First-principles data

an O vacancy with added NH near the interface of amorphous SiO2 on amorphous InGaZnO4 (model 2), 0.5 Å into the amorphous InGaZnO4 from interface 1; TASK (remark: one site in one model; a metastable level in HSE06; the glass itself may hold the carrier; the passivant doesn't stay bonded at the defect; includes a wider rearrangement of the stack; the same calculation in HSE06 missed its lab check); transition level above valence band of amorphous InGaZnO4 (+3/+2) 0.18 eV